[HSE06 hybrid DFT] Si dangling bond (backed by three N) near the interface of SiO2 on Si3N4, 6.8 Å into the amorphous Si3N4 from interface 1 (remark: one site in one model; the glass itself may hold the carrier; a lower state of another sort isn't counted; this method missed its lab check): thermodynamic charge-state transition energy (+1/-1) measured from the valence band top of amorphous Si3N4 = 3.46 eV, (+1/-1) charge transition level below the CBM of amorphous Si3N4 = 0.98 eV, thermodynamic charge-state transition energy (+1/-1) measured from the valence band top of amorphous SiO2 = 5.87 eV, (+1/-1) charge transition level below the CBM of amorphous SiO2 = 1.60 eV